Computed values

formula, symmetry, system, functional, work function φ [eV]
tetragonal Cu3GaSe4(102) slab, I-42m, -, r2SCAN meta-GGA, 5.61
tetragonal Li2Mg2Ag5(109) slab, I4/mmm, -, r2SCAN meta-GGA, 3.79
CsOs2O6, Fd-3m, (211) surface, r²SCAN+rVV10, 5.11
orthorhombic NbNiAs(101) slab, Pnma, no spin, r2SCAN meta-GGA, 4.70